vdW-DF2 run on Bi1 Na3 (P-3c1), (0001)-oriented surface, thickness t = 14.4 Å (remark: doubtful: it includes the strain energy of another functional's geometry) finished: surface formation energy = 0.3 J/m²
mBEEF run on Ge2 Pd3 Pt1 (C2/c), (001)-oriented surface, thickness t = 7.6 Å (remark: doubtful: it includes the strain energy of another functional's geometry) finished: surface formation energy = 1.2 J/m²
HSE12s run on Ge1 Hf1 Mo1 (Pnma), (100)-oriented surface, thickness t = 3.5 Å (remark: doubtful: it includes the strain energy of another functional's geometry) finished: surface formation energy = 2.7 J/m²
DFT (LDA) run on In2GaTe3 (I4/mmm), (100) surface, 4.3 Å film (remark: doubtful: it includes the strain energy of another functional's geometry) finished: surface formation energy = 0.4 J/m²